At the r2SCAN level, Zr2CoAg (P4/mmm) shows a density of states at the Fermi energy of 0.75 per eV per atom.
At the r2SCAN level, ScPtCuAu (I-4m2, #119) shows an average QTAIM charge of Sc of 1.67 e, an average QTAIM charge of Pt of -0.95 e, an average QTAIM charge of Cu of 0.02 e and an average QTAIM charge of Au of -0.74 e.